First-principles data

| Compound | Symmetry | Case | Method | Average nearest-neighbour interatomic distance [Å] | Film thickness (nucleus to nucleus) [Å] | Separation of the closest pair of atoms [Å] |
|---|---|---|---|---|---|---|
| In2 Pd3 Sb1 | Cmcm, orthorhombic | (110)-oriented surface, 12.2 Å thin film | r²SCAN | 2.688 | 10.46 | 2.654 |
| Ac1 Mg1 O6 Re1 | P312, trigonal | (11-20)-oriented surface, 10.5 Å thin film | r²SCAN | 1.916 | 11.06 | 1.714 |
| ScZr3Cu4 | P4/mmm | (110) surface, 4.5 Å film | r²SCAN | 2.613 | 3.115 | 2.574 |
| La1 O4 Ta1 | Cmc2_1, orthorhombic | (110)-oriented surface, 7.6 Å thin film | HSE06 | 1.977 | 7.042 | 1.817 |